Computed values

Q: What does r²SCAN+rVV10 give for GaPHF in P-3m1?
A: The density ρ is 2.91 g/cm^3, the formation energy with respect to competing phases is 211 meV/atom and the E<sub>coh</sub> is 3.40 eV/atom.

Task: estimate the r2SCAN result for LaVO4 in I41/a.
Answer: density ρ 5.22 g/cm^3, formation energy with respect to competing phases 18 meV/atom and E<sub>coh</sub> 6.60 eV/atom

Task: estimate the r2SCAN result for Sr3Mg8Rh4 in Fm-3m.
Answer: density ρ 4.53 g/cm^3, formation energy with respect to competing phases 70 meV/atom, E<sub>coh</sub> 3.00 eV/atom and N(E<sub>F</sub>) 0.37 per eV per atom

Task: estimate the r²SCANh result for NiGa16TiSn6O40 in P1.
Answer: density ρ 5.77 g/cm^3 and formation energy with respect to competing phases 104 meV/atom